{"formula": "Si–Si bond-breaking reaction between OH⁻ and Si(OH)3-Si(SiH3)(GeH3)2, a cluster model for SiGe, in water", "case": "extra explicit waters: 3, etchant: 1 M, mechanism: associative", "xc": "ωB97M-V/C-PCM//B3LYP-D4", "remark": "this method missed its lab check", "Gibbs energy of the reactant complex relative to the separated reactants (25 °C) [kJ/mol]": -18.7, "Gibbs energy of the first transition state relative to the separated reactants (Si-O forms and H transfer, 25 °C) [kJ/mol]": 30.9, "Gibbs energy of the first intermediate relative to the separated reactants (adduct, 25 °C) [kJ/mol]": 11.0, "Gibbs energy of the second intermediate relative to the separated reactants (with the bond broken and a new group on the center, 25 °C) [kJ/mol]": -66.3, "Gibbs energy of the third transition state relative to the separated reactants (H transfer, 25 °C) [kJ/mol]": -36.3, "Gibbs energy of the product complex relative to the separated reactants (25 °C) [kJ/mol]": -100.5}